Q: What does transition-state theory on optB88-vdW//r²SCAN+rVV10 (no better than guessing on published processes) give for the initial uptake of Mo(CO)6 after the inhibitor butanal (100 Pa; a layer with a one-molecule gap in each cell wherever it stays) on bare Mo(110) surface versus an amorphous Si3N4 surface with 4.3 NH2 per nm² and 4.3 NH per nm² (precursor gas at 10 Pa) (remark: r2SCAN+rVV10 missed its lab check on sticking probabilities; first steps on ideal surfaces, not a film's selectivity; one patch of a glass that a learned potential made; the slab has a lower form; this approach missed its lab check on selectivity)?
A: The log10 of the uptake selectivity for Mo(110) over Si3N4 (ratio of rates) at 150 °C is -12.4, the log10 of the uptake selectivity for Mo(110) over Si3N4 (ratio of rates) at 250 °C is -10.6 and the log10 of the uptake selectivity for Mo(110) over Si3N4 (ratio of rates) at 350 °C is -9.4.